First-principles data

ZnNi₉Sb₂ (P4/mmm, #123), Ga_Zn center, 1/4 substitution
functional: DFT (r2SCAN)
density of states within about 0.4 eV of the Fermi energy: 0.602 states/eV per atom
spin polarization around the Fermi energy: -16.34 %
net magnetic moment of the simulation cell (spin only): 3.024 μB
highest spin moment of any atom: 0.413 μB

V2AlN (P63/mmc), neutral Al-on-V antisite, 32-atom cell
functional: hybrid DFT (HSE06)
density of states within about 0.4 eV of the Fermi energy: 0.483 states/eV per atom